DFT results

LiSbSeS (space group #62) by r2SCAN+rVV10 → shear modulus 15 GPa, Young's modulus 40 GPa